Computed values

Compound, System, Functional, Remark, Stable charge with the Fermi level at the VBM of Si [e], Stable charge with the Fermi level at the CBM of Si [e]
V_Si near the SiO2/Si(111) interface, "depth 4.0 Å in Si (interface 1), site coordinated by 4 Si", HSE06 hybrid DFT, one site in one model; shallow levels aren't counted; a nearby site is lower; a lower state of another sort isn't counted, 0.00, -1
Si vacancy with added H near the interface of Si3N4 on Si(001), at a depth of 3.8 Å in the Si from interface 1, HISS, one site in one model; shallow levels aren't counted; the passivant doesn't stay bonded at the defect; includes a wider rearrangement of the stack; its rebonding leaves an atom further out short of a bond; a broken-symmetry spin state, 2, -1
Si vacancy near the interface of a Hf0.5Zr0.5O2/SiO2 stack on Si(001), "on the Si side, 7.2 Å from interface 1 (SiO2 on the top (001) face of Si), site with 4 Si nearest neighbors", HSE06 hybrid DFT, one site in one model; shallow levels aren't counted; a nearby site is lower; a lower state of another sort isn't counted; the defect moves or rebonds away from this site, 1, -2